Calculated properties

dissociative electron attachment to gas-phase Y(OH)2 forming OH⁻ and Y(OH) was studied in B2GP-PLYP-D3(BJ)//ωB97X-D3(BJ) (remark: not checked against measurements), where its thermochemical threshold at 0 K equals 3.21 eV. Within r²SCAN-D4//ωB97X-D3(BJ), dissociative electron attachment to gas-phase CoF(CO)3 yielding Co(CO)3⁻ + F (remark: not checked against measurements; the double hybrid and the other functionals disagree; a ground state's spin is unsure) is found to have a thermochemical threshold at 0 K of 2.02 eV. Within B2GP-PLYP-D3(BJ)//ωB97X-D3(BJ), the gas-phase dissociative ionization e⁻ + MoOCl3 → MoOCl2⁺ + Cl + 2 e⁻ (remark: not checked against measurements) is found to have a thermochemical threshold at 0 K of 12.46 eV. Within r²SCAN-D4//ωB97X-D3(BJ), the gas-phase dissociative ionization e⁻ + Al(iPr)2 → Al(iPr) + iPr⁺ + 2 e⁻ (remark: not checked against measurements) is found to have a thermochemical threshold at 0 K of 8.95 eV. the gas-phase DI channel e⁻ + BaH2 → 2e⁻ + BaH⁺ + H was studied in CCSD(T)//ωB97X-D3(BJ) (remark: not checked against measurements), where its thermochemical threshold at 0 K equals 7.16 eV. Within r²SCAN-D4//ωB97X-D3(BJ), the gas-phase ion-pair formation e⁻ + CrMe2 → CrMe⁺ + CH3⁻ + e⁻ (remark: not checked against measurements) is found to have a thermochemical threshold at 0 K of 9.59 eV. the gas-phase DI channel e⁻ + ReO2F3 → 2e⁻ + ReOF3⁺ + O was studied in B2GP-PLYP-D3(BJ)//ωB97X-D3(BJ) (remark: not checked against measurements), where its thermochemical threshold at 0 K equals 15.57 eV. the gas-phase DI channel e⁻ + ZrCl2I → 2e⁻ + ZrClI⁺ + Cl was studied in B2GP-PLYP-D3(BJ)//ωB97X-D3(BJ) (remark: not checked against measurements), where its thermochemical threshold at 0 K equals 12.33 eV. the gas-phase dissociative electron attachment e⁻ + Cp → C5H4⁻ (SMILES [C]1C=CC=C1) + H (parent molecule: cyclopentadienyl radical) was studied in r²SCAN-D4//ωB97X-D3(BJ) (remark: not checked against measurements), where its thermochemical threshold at 0 K equals 2.99 eV. Within CCSD(T)//ωB97X-D3(BJ), the gas-phase dissociative ionization e⁻ + TeCl(OEt) → TeCl + OEt⁺ (rearranged) + 2 e⁻ (remark: not checked against measurements) is found to have a thermochemical threshold at 0 K of 8.64 eV. Within r²SCAN-D4//ωB97X-D3(BJ), the gas-phase dissociative electron attachment e⁻ + Sn(NHMe)(NEtMe) → Sn(NEtMe) + NHMe⁻ (remark: not checked against measurements) is found to have a thermochemical threshold at 0 K of 2.46 eV. the gas-phase dissociative electron attachment e⁻ + tBu-amd → (CH3)2CNC(CH3)NC(CH3)3⁻ + CH3 (parent molecule: the neutral radical of the N,N'-di-tert-butylacetamidinato ligand) was studied in r²SCAN-D4//ωB97X-D3(BJ) (remark: not checked against measurements), where its thermochemical threshold at 0 K equals 0.67 eV.